{"compound": "tetragonal LaAu4Ga3", "space_group": "P4/mmm, no. 123", "system": "gallium-site aluminum (5-fold site), 1/12 substitution", "method": "r²SCAN", "DOS near EF (about ±0.4 eV) [states/eV per atom]": 0.409}
{"compound": "cubic W3Ge", "space_group": "Pm-3n, no. 223", "system": "neutral tungsten vacancy defect, 32 atoms/cell", "method": "HSE06", "DOS near EF (about ±0.4 eV) [states/eV per atom]": 0.367}
{"compound": "tetragonal ZrTi3Au4", "space_group": "P4mm, no. 99", "system": "zirconium-site hafnium, 1/4 substitution", "method": "WC", "DOS near EF (about ±0.4 eV) [states/eV per atom]": 0.610}
{"compound": "hexagonal Ti4InGeN2", "space_group": "P-6m2, no. 187", "method": "HSE06", "DOS near EF (about ±0.4 eV) [states/eV per atom]": 0.414}
{"compound": "hexagonal V3S4", "space_group": "P63/m, no. 176", "system": "vanadium-site tin, 1/12 substitution", "method": "r²SCAN", "DOS near EF (about ±0.4 eV) [states/eV per atom]": 0.485}
{"compound": "hexagonal Mg12Zn2In3Ga", "space_group": "P-6, no. 174", "method": "vdW-DF-C09", "DOS near EF (about ±0.4 eV) [states/eV per atom]": 0.382}
{"compound": "tetragonal SrRhCoSi2", "space_group": "I-4m2, no. 119", "method": "HSE06", "DOS near EF (about ±0.4 eV) [states/eV per atom]": 0.239}
{"compound": "trigonal Mn4FeGe3", "space_group": "P-31m, no. 162", "system": "neutral iron vacancy defect, 32 atoms/cell", "method": "PBEsol", "DOS near EF (about ±0.4 eV) [states/eV per atom]": 0.746, "DOS spin polarization near EF [%]": -29.61, "net μ_spin per cell [μ_B]": 47.37, "maximum spin magnetic moment on a single atom [μ_B]": 2.929}
{"compound": "tetragonal CoNi2", "space_group": "I4/mmm, no. 139", "system": "cobalt-site copper, 1/9 substitution", "method": "PBEsol", "DOS near EF (about ±0.4 eV) [states/eV per atom]": 1.202, "DOS spin polarization near EF [%]": -64.26, "net μ_spin per cell [μ_B]": 23.79, "maximum spin magnetic moment on a single atom [μ_B]": 1.677}
{"compound": "monoclinic AgCdGaTeSe2", "space_group": "Cc, no. 9", "method": "PBEsol", "DOS near EF (about ±0.4 eV) [states/eV per atom]": 0.074, "enthalpy of mixing ΔH_mix from the Cc end members AgCdGaTe3 and AgCdGaSe3 [meV per atom]": 12.29}
{"compound": "Zr2Se", "space_group": "P63/mmc", "method": "WC", "DOS near EF (about ±0.4 eV) [states/eV per atom]": 0.621}
{"compound": "hexagonal CaNi4B", "space_group": "P6/mmm, no. 191", "system": "boron-site carbon, 1/6 substitution", "method": "HISS", "DOS near EF (about ±0.4 eV) [states/eV per atom]": 0.330}